| formula | space group | case | functional | remark | surface energy [J/m2] |
|---|---|---|---|---|---|
| Ni2InO4 | Fd-3m | (311) surface | r2SCAN meta-GGA | - | 1.17 |
| InCd$_{2}$CuS$_{4}$(101) surface | I$\bar{4}$ | - | r2SCAN+rVV10 | - | 0.79 |
| tetraphosphorus hexasulfide(012) surface | P2$_{1}$/c | - | r2SCAN+rVV10 | - | 0.17 |
| MoZr$_{5}$(001) surface | C2/m | - | r2SCAN meta-GGA | - | 1.71 |
| AgLa$_{3}$(11$\bar{2}$3) surface | R$\bar{3}$c | - | r2SCAN+rVV10 | - | 0.92 |
| TaSbO$_{5}$(010) surface | Cc | - | r2SCAN meta-GGA | - | 1.35 |
| ZrPbS$_{3}$(001) surface | Pnma | - | r2SCAN+rVV10 | - | 0.74 |
| Ta$_{3}$TiAu$_{3}$O$_{11}$(10$\bar{1}$1) surface | R$\bar{3}$c | - | r2SCAN meta-GGA | - | 0.99 |
| Pd$_{5}$BaSb$_{4}$(130) surface | I$\bar{4}$ | - | r2SCAN meta-GGA | perhaps lowered by a distortion | 0.59 |
| Hf$_{2}$ON$_{2}$(11$\bar{3}$) surface | P1 | - | r2SCAN+rVV10 | - | 1.72 |
| KMg2BiSe | P21/m | (001) surface | r2SCAN+rVV10 | - | 0.30 |
| Cd$_{2}$Se$_{3}$S(001) surface | P2$_{1}$ | - | r2SCAN+rVV10 | - | 0.41 |
| AlMn$_{4}$Si$_{3}$(11$\bar{2}$0) surface | R3 | - | r2SCAN meta-GGA | - | 1.86 |
| tantalum disilicide(103) surface | I4/mmm | - | r2SCAN meta-GGA | - | 2.03 |
| Al$_{2}$Os$_{3}$Ge$_{2}$Si(110) surface | P$\bar{4}$n2 | - | r2SCAN meta-GGA | may be polar | 2.29 |
| CuPS(10$\bar{1}$1) surface | P6$_{1}$ | - | r2SCAN+rVV10 | may be polar | 0.72 |
| SnBeLi$_{2}$Te$_{4}$(11$\bar{1}$) surface | Pm | - | r2SCAN+rVV10 | - | 0.34 |
| MoSnO$_{4}$(021) surface | Pnna | - | r2SCAN meta-GGA | perhaps lowered by a distortion | 0.33 |
| Be4SiAs2Se3 | I-4m2 | (118) surface | r2SCAN meta-GGA | - | 0.82 |
| AlLaLi$_{2}$Se$_{4}$(110) surface | I$\bar{4}$2m | - | r2SCAN meta-GGA | - | 0.49 |
| Bi$_{10}$Ba$_{8}$O$_{27}$(01$\bar{1}$2) surface | R$\bar{3}$ | - | r2SCAN meta-GGA | - | 0.35 |
| Zn$_{2}$Nb(21$\bar{3}$0) surface | P6$_{3}$/mmc | - | r2SCAN meta-GGA | - | 2.14 |
| InRu$_{4}$Sc$_{3}$(411) surface | Im$\bar{3}$m | - | r2SCAN meta-GGA | - | 1.80 |
| Ti$_{2}$LaBaO$_{5}$N(010) surface | Pmc2$_{1}$ | - | r2SCAN meta-GGA | - | 1.21 |